Simulation summary

Within DFT-r2SCAN, Cu substituting for Al at the coincidence interface of Al3Sc(111) with O-terminated α-quartz SiO2(0001) (substituting on the most compressed Al site, one solute atom per 0.87 nm², matched at 3:4 surface cells, rotated by 30°, SiO2 strained by 1.7% and 1.7%) (remark: not checked against measurements; an idealized interface, with no sites tried inside the SiO2; the partner has distorted; a lower structure may exist; the solute relaxes over 1 Å off that site) is found to have a segregation energy from a substitutional site in bulk Al3Sc (negative if bound) of 0.36 eV.
a SrTiO₃–SrSnO₃ perovskite superlattice with (001) orientation (1 and 1 cation planes in turn, stress-free, space group P1, pseudocubic axes a ≤ b) was studied in DFT-PBEsol (remark: not checked against measurements; functionals disagree on how polar it is; the cell is polar, so this may be a frozen ferroelectric's response; its symmetry isn't settled; omits the quantum motion that keeps real SrTiO3 non-polar), where its ionic polarization from formal charges equals 8.5 μC/cm².